Computed values

At the SevenNet-l3i5 (machine-learned potential) level, VMo2Si2C5 [P3m1, No. 156] (remark: without LO-TO splitting) shows a highest Γ-point phonon frequency of 889 1/cm.
According to GGA-PBEsol, Mg2ScTiIr2Zn2 [P-4m2, No. 115] has a B_0 of 128 GPa.